First-principles data

At the r²SCAN level, SrP2PtO6 (space group R-3, rhombohedral) (keeping the SrB2PtO6 lattice) shows an onset of strong absorption (10 per μm) of 2.869 eV, a reflectance at 589 nm of 18.52 %, a refractive index at 589 nm of 2.431, an extinction coefficient at 589 nm of 0.405, a refractive index at 193 nm of 1.758 and an extinction coefficient at 193 nm of 1.112. According to PBEsol, Nb3CoNi2Si3 (space group P3m1, trigonal) (+0.5% biaxial strain parallel to (0001)) has an energy relative to the unstrained cell of 0.559 meV/atom and a mean in-plane stress, positive in tension of 1.353 GPa.